Fe5Pd in P-3m1 by GGA-PBEsol (remark: doubtful: the average over energy may be far from the value at the Fermi level itself, and can even change the other way) => density of states within about 0.2 eV of the Fermi energy 1.167 states/eV per atom, spin polarisation near the Fermi level -36.75 %
YSc4Pt5 in No. 123 by HSE (remark: doubtful) => density of states within about 0.2 eV of the Fermi energy 0.326 states/eV per atom
MnCoFe2 in No. 123, uniaxial ε_[001] = +1.5%, ε_⊥ = 0 by rSCAN => density of states within about 0.2 eV of the Fermi energy 0.491 states/eV per atom, Fermi-surface average of v_F 2.642 10⁵ m/s, spin polarisation near the Fermi level 63.01 %, largest local magnetic moment (spin contribution) 2.787 Bohr magnetons
Li7Cu in C2/m by HSEsol (remark: doubtful: the k-mesh, or the interpolation on it, may be too coarse) => density of states within about 0.2 eV of the Fermi energy 0.365 states/eV per atom
Cu4Ni in No. 139 by LDA => density of states within about 0.2 eV of the Fermi energy 0.502 states/eV per atom
Pd3C in No. 167, in the Ni3C lattice by MVS => density of states within about 0.2 eV of the Fermi energy 0.345 states/eV per atom
In4NPBi2 in No. 156 by r²SCAN (remark: doubtful: this method may have relaxed the cell to another structure than the given one) => density of states within about 0.2 eV of the Fermi energy 0.243 states/eV per atom
ScTiNi2 in No. 123 by LDA (VWN) => density of states within about 0.2 eV of the Fermi energy 1.047 states/eV per atom, Fermi-surface average of v_F 3.167 10⁵ m/s
FeRhCu2 in P4/mmm by GGA-PBEsol => density of states within about 0.2 eV of the Fermi energy 0.795 states/eV per atom, Fermi-surface average of v_F 3.030 10⁵ m/s, spin polarisation near the Fermi level -42.40 %, Voigt–Reuss–Hill shear modulus 67.70 GPa, polycrystalline Young's modulus (Hill) 181.7 GPa, elastic stiffness constant C11 240.1 GPa
PtTi4Al5 in P4/m by LDA (VWN) => density of states within about 0.2 eV of the Fermi energy 0.621 states/eV per atom
CoNi2Ga in No. 123 by v2-sregTM => density of states within about 0.2 eV of the Fermi energy 0.682 states/eV per atom, Fermi-surface average of v_F 2.500 10⁵ m/s, spin polarisation near the Fermi level -67.73 %, largest local magnetic moment (spin contribution) 1.570 Bohr magnetons
Co4Ga3Ge in No. 123 by OFR2 => density of states within about 0.2 eV of the Fermi energy 0.452 states/eV per atom, spin polarisation near the Fermi level 47.47 %, largest local magnetic moment (spin contribution) 0.643 Bohr magnetons